compound & symmetry & theory & result \\
\hline
AlC$_2$GeMo$_4$ & P$\bar{6}$m2 & DFT-PBEsol & formation enthalpy -0.19 eV per atom \\
As$_3$B$_7$P$_2$Sb$_2$ & R3m & GAM & calculated lowest direct band-gap energy E$_{dir}$ 1.473 eV \\
scandium zinc gallium sulfide ScZn$_3$GaS$_6$ & R3m & hybrid DFT (HSE06) & effective mass of electrons 0.31 m0 \\
indium aluminum phosphide In$_3$Al$_4$P$_7$ & R3m & PET-OMAD-S (machine-learned potential) & mean atomic volume 22.5 Å^3/atom \\